First-principles data

We ran DFT (r2SCAN) on Co₂YbGe₂ [I4/mmm, No. 139] and found that its electrons per atom (filled shells, Yb 5d) is 2.0, its band centre from the Fermi level (filled shells, Yb 5d) is -4.32 eV, its electrons per atom (filled shells, Yb 4f) is 13.7, its band centre from the Fermi level (filled shells, Yb 4f) is -0.38 eV, its electrons per atom (filled shells, Co 3d) is 8.0 and its band centre from the Fermi level (filled shells, Co 3d) is -1.88 eV. We ran DFT (r2SCAN) on Al₂ZnMg₂ [C2/c, No. 15] and found that its electrons per atom (filled shells, Zn 3d) is 9.9, its band centre from the Fermi level (filled shells, Zn 3d) is -8.28 eV, its electrons per atom (filled shells, Al 3p) is 2.9 and its band centre from the Fermi level (filled shells, Al 3p) is -3.49 eV. When CaYPdGa [F-43m] is calculated with DFT (r2SCAN), the electrons per atom (filled shells, Y 4d) is 2.1, the band centre from the Fermi level (filled shells, Y 4d) is -1.92 eV, the electrons per atom (filled shells, Pd 4d) is 9.4, the band centre from the Fermi level (filled shells, Pd 4d) is -2.89 eV, the electrons per atom (filled shells, Ga 4s) is 1.4 and the band centre from the Fermi level (filled shells, Ga 4s) is -6.12 eV. We ran DFT (r2SCAN) on Mg₂AsH [P2₁/m, No. 11] and found that its electrons per atom (filled shells, As 4s) is 1.8, its band centre from the valence band top (filled shells, As 4s) is -9.96 eV, its electrons per atom (filled shells, As 4p) is 5.1, its band centre from the valence band top (filled shells, As 4p) is -1.68 eV, its electrons per atom (filled shells, H 1s) is 1.7 and its band centre from the valence band top (filled shells, H 1s) is -3.44 eV. We ran r2SCAN+rVV10 on C₂₂H₁₈CuN₁₀O₁₄S₄ [P1̄, No. 2] and found that its electrons per atom (filled shells, Cu 3d) is 9.2, its band centre from the valence band top (filled shells, Cu 3d) is -2.32 eV, its electrons per atom (filled shells, C 2p) is 2.6, its band centre from the valence band top (filled shells, C 2p) is -5.17 eV, its electrons per atom (filled shells, O 2p) is 4.4 and its band centre from the valence band top (filled shells, O 2p) is -3.93 eV. We ran DFT (r2SCAN) on Cd₂SO₆H₂ [C2/c, No. 15] and found that its electrons per atom (filled shells, Cd 4d) is 9.9, its band centre from the valence band top (filled shells, Cd 4d) is -5.93 eV, its electrons per atom (filled shells, H 1s) is 0.3, its band centre from the valence band top (filled shells, H 1s) is -5.51 eV, its electrons per atom (filled shells, S 3p) is 1.2 and its band centre from the valence band top (filled shells, S 3p) is -6.24 eV. We ran DFT (r2SCAN) on Ga₃PtZr₃ [C2/m, No. 12] and found that its electrons per atom (filled shells, Ga 4p) is 2.4 and its band centre from the Fermi level (filled shells, Ga 4p) is -2.68 eV. We ran DFT (r2SCAN) on Ni2Si [Cmcm] and found that its electrons per atom (filled shells, Ni 3d) is 8.9, its band centre from the Fermi level (filled shells, Ni 3d) is -2.34 eV, its electrons per atom (filled shells, Si 3p) is 3.0 and its band centre from the Fermi level (filled shells, Si 3p) is -5.14 eV.